Crystal & Space group & Case & Functional & Mean radial displacement of the defect's first coordination shell (positive outward) [angstrom] & max. displacement of host atoms [angstrom] \\
\hline
Au7Bi & Fm-3m & neutral Au vacancy (next to 10 Au and 2 Bi), 32-atom cell & r2SCAN & -0.054 & 0.283 \\
Pt3Cu2Al10 & I4/mmm & V_Al⁰ (next to 6 Al, 2 Cu and 2 Pt), supercell size: 30 atoms & r2SCAN & 0.001 & 0.043 \\
PbSn2S3 & P-1 & V_Sn⁰ (site 1 of 2), supercell size: 36 atoms & r2SCAN & 0.155 & 0.294 \\
K2LiSb & Cmcm & neutral Li-on-Sb antisite, 32-atom cell & r2SCAN & 0.139 & 0.236 \\
Sr8BiSb5 & I-4 & V_Sr⁰ (site 2 of 2), supercell size: 28 atoms & r2SCAN & -0.081 & 0.615 \\
HfPd14Ag & P4/mmm & V_Pd⁰ (site 3 of 5), supercell size: 32 atoms & r2SCAN & -0.032 & 0.043 \\
TaMo2S3Se3 & Cm & Ta_Mo⁰ (next to 1 S and 5 Se), supercell size: 27 atoms & r2SCAN+D3(BJ) & 0.032 & 0.042 \\
Si6C5Ge & Pm & V_C⁰ (site 3 of 5), supercell size: 24 atoms & r2SCAN & -0.047 & 0.305 \\
ScMo2Fe9 & R-3m & V_Fe⁰ (7-fold site), supercell size: 36 atoms & PBEsol & -0.110 & 0.258 \\
Ta2W3S5Se5 & Cm & V_S⁰ (site 2 of 5), supercell size: 30 atoms & r2SCAN+D3(BJ) & -0.051 & 0.135 \\
RhPtNi2Ge2 & P4mm & neutral Rh-on-Ni antisite, 24-atom cell & r2SCAN & 0.043 & 0.064 \\
Ga3P2As & C2/m & V_Ga⁰ (next to 1 Ga and 3 P), supercell size: 36 atoms & r2SCAN & 0.022 & 0.513 \\
CaI2 & R-3m & neutral Ca vacancy, 36-atom cell & r2SCAN+D3(BJ) & -0.131 & 0.156 \\
Mg6CdZnO8 & Cmmm & V_O⁰ (next to 2 Cd, 2 Mg and 2 Zn), supercell size: 32 atoms & r2SCAN & -0.035 & 0.293 \\
CsRbK2Cl4 & P2/m & neutral Cs vacancy, 32-atom cell & r2SCAN & 0.122 & 0.161 \\
Ba6Pt2Au & P-31m & Au_Pt⁰, supercell size: 27 atoms & r2SCAN & 0.119 & 0.121 \\
YZr2Co9 & R3m & neutral Y-on-Co antisite (site 5 of 5), 36-atom cell & PBEsol & 0.140 & 0.301 \\
InAl3Sb4 & I-42m & neutral In-on-Al antisite (site 2 of 2), 32-atom cell & r2SCAN & 0.120 & 0.120 \\
In4P3Sb & Pmm2 & neutral In-on-Sb antisite, 32-atom cell & r2SCAN & -0.031 & 0.369 \\
Sc3HfZn4 & P4/mmm & Sc_Hf⁰, supercell size: 32 atoms & r2SCAN & 0.009 & 0.021 \\
UAsS & P4/nmm & V_As⁰, supercell size: 24 atoms & PBEsol & -0.041 & 0.095 \\
BaIr2GaSn & P4/nmm & V_Ga⁰, supercell size: 30 atoms & r2SCAN & 0.177 & 0.186 \\
Sn2Ge5Se2Te5 & Cm & neutral Sn-on-Ge antisite (site 4 of 5), 42-atom cell & r2SCAN & 0.087 & 0.115 \\
Ga2Al3N5 & I-4m2 & neutral N-on-Ga antisite, 50-atom cell & HSE06 & -0.053 & 0.367 \\